PBEsol predicts that wurtzite HgTe (space group P6₃mc, No. 186) (same cell size and shape as CdTe) has an average nearest-neighbour interatomic distance of 2.800 Å and an average distance from the Hg site to its 4 nearest neighbors of 2.802 Å.

PBEsol predicts that W₃ZrHf₄C₈ (space group Cm, No. 8) (+2.4% biaxial strain in (001), no Poisson relaxation) has an average nearest-neighbour interatomic distance of 2.238 Å, a shortest center-to-vertex distance in the W coordination polyhedron of 2.154 Å and a maximum first-shell bond length around tungsten of 2.394 Å.

PBEsol predicts that Ni₂GeSi (space group P2₁, No. 4) (+2% biaxial strain in (001), no Poisson relaxation) has an average nearest-neighbour interatomic distance of 2.384 Å, a shortest center-to-vertex distance in the Si coordination polyhedron of 2.353 Å and a maximum first-shell bond length around silicon of 2.931 Å.

PBE predicts that NiCo₂Fe (space group P4/mmm, No. 123) (same cell size and shape as FePt₂Ni) has an average nearest-neighbour interatomic distance of 2.669 Å and an average distance from the Co site to its 12 nearest neighbors of 2.690 Å.